Simulation summary

HSE06 gives Am4O4S3 in Amm2 a calculated bandgap energy of 1.6 eV.

r²SCAN+U+rVV10 predicts that FeSO3·3H2O in P21/c has an average QTAIM atomic volume of Fe of 9.7 Å3, an average QTAIM atomic volume of H of 1.7 Å3, an average QTAIM atomic volume of S of 12.6 Å3 and an average QTAIM atomic volume of O of 15.5 Å3.

r²SCAN gives the hafnium zirconium bismuth arsenide HfZr3Bi2As2 in P3m1 a density of electronic states at ε_F of 0.27 per eV per atom.

r²SCAN gives Rh2ZnIn in P4/mmm a real part of the relative permittivity at 633 nm of -0.15 and an optical dielectric constant (imaginary part, 633 nm) of 19.

r²SCAN+U predicts that Cu3Ga2(SeO3)6 in P21/c has an energy above the convex hull of 0.0 meV/atom and a ρ_calc of 4.76 g cm⁻³.

r²SCAN gives Sr3Y2O6 in I4/mmm an energy above the convex hull of 179 meV/atom, an atomization energy per atom of 6.00 eV atom⁻¹ and a ρ_calc of 4.74 g cm⁻³.

r²SCAN shifted to the HSE06 gap gives TlAgTeF6 in P3 a refractive index in the long-wavelength limit of 1.72, an ε_inf of 2.95, a refractive index at 589 nm of 1.75, a long-wavelength birefringence of 0.072, a birefringence at a wavelength of 589 nm of 0.080 and an Abbe no. of 35.

r²SCAN+rVV10 shifted to the HSE06 gap predicts that C8H6Br2Cl2CuN4 in P21/c has a refractive index in the long-wavelength limit of 1.87, an ε_inf of 3.48, a refractive index at 589 nm of 1.93, a long-wavelength birefringence of 0.275, a birefringence at a wavelength of 589 nm of 0.281 and a direct absorption onset at α = 1 μm⁻¹ of 2.75 eV.

r²SCAN+rVV10 predicts that GaPSe4 in P222 has a volume per atom of 28 Å³ per atom.

r²SCAN+U gives CuFeCrO4 in P4122 an average QTAIM atomic volume of Cu of 8.6 Å3, an average QTAIM atomic volume of Fe of 9.6 Å3, an average QTAIM atomic volume of Cr of 7.5 Å3 and an average QTAIM atomic volume of O of 11.7 Å3.

r²SCAN gives intermetallic MgPd4Zn2Sn in P4/mmm a calculated band gap in the presence of spin-orbit coupling of 0.00 eV.

r²SCAN predicts that intermetallic SrMg5Sn3 in Cmcm has a 5s-projected electron count per Sn site in the occupied bands of 1.7, an occupied Sn 5s band center relative to the Fermi level of -7.56 eV, a 5p-projected electron count per Sn site in the occupied bands of 4.5 and an occupied Sn 5p band center relative to the Fermi level of -2.23 eV.

r²SCAN predicts that intermetallic La2Pt4In3 in Cmce has a real part of the relative permittivity at 633 nm of -2.4 and an optical dielectric constant (imaginary part, 633 nm) of 16.

r²SCAN gives SrAs2O6 in P-31m a ratio of bulk modulus to shear modulus of 1.91, a P-wave velocity V_P of 6.57 km s⁻¹, a S-wave velocity V_S of 3.65 km s⁻¹, a Debye-averaged speed of sound of 4.06 km s⁻¹, a θ_Debye of 522 K and a theoretical minimum κ_L of 1.4 W/(m K).

r²SCAN predicts that intermetallic PdPtAgGa in P4mm has a nearest-neighbour bond length d(Pd–Ga) of 2.59 Å, a nearest-neighbour bond length d(Pt–Ga) of 2.60 Å and a nearest-neighbour bond length d(Pd–Ag) of 2.88 Å.

r²SCAN gives intermetallic RuAl14 in P42/mnm a spectral reflectance R(λ) at 450 nm of 79 %, a spectral reflectance R(λ) at 550 nm of 80 %, a spectral reflectance R(λ) at 633 nm of 81 % and a spectral reflectance R(λ) at 650 nm of 81 %.